DFT results

r2SCAN+U, with independent particles predicts that V6O13 [C2/m] (gap: HSE06, wavelength: 365, period: 100, width: 30, height: 150) has a film RI at 365 nm of 2.85 and a k_film(365 nm) of 0.64. r2SCAN+rVV10, with independent particles gives Al1 Mn1 Si1 [P4/nmm] (gap: own, wavelength: 365, period: 100, width: 30, height: 150) a film RI at 365 nm of 4.34 and a k_film(365 nm) of 2.65. r2SCAN+U, with independent particles predicts that Ba1 Ni4 O8 [R-3m] (gap: own, wavelength: 365, period: 100, width: 30, height: 150) has a film RI at 365 nm of 2.04 and a k_film(365 nm) of 1.62. r2SCAN, with independent particles predicts that ordered Hf0.75Ti0.25NiGe [P-43m] (gap: own, wavelength: 365, period: 100, width: 30, height: 150) has a film RI at 365 nm of 4.01 and a k_film(365 nm) of 2.53. PBEsol, with independent particles predicts that C3 Re1 W2 [P-62c] (gap: HSE06, wavelength: 365, period: 100, width: 30, height: 150) has a film RI at 365 nm of 3.88 and a k_film(365 nm) of 2.59. r2SCAN, with independent particles gives Cu1 Ge3 Si1 [P-3m1] (gap: HSE06, wavelength: 365, period: 100, width: 30, height: 150) a film RI at 365 nm of 3.73 and a k_film(365 nm) of 2.16. r2SCAN, with independent particles gives Al9 Fe3 Sr2 [Cmcm] (gap: HSE06, wavelength: 365, period: 100, width: 30, height: 150) a film RI at 365 nm of 2.54 and a k_film(365 nm) of 3.11. r2SCAN, with independent particles gives Al1 Ge3 Mo2 [C2] (gap: HSE06, wavelength: 365, period: 100, width: 30, height: 150) a film RI at 365 nm of 4.05 and a k_film(365 nm) of 2.48.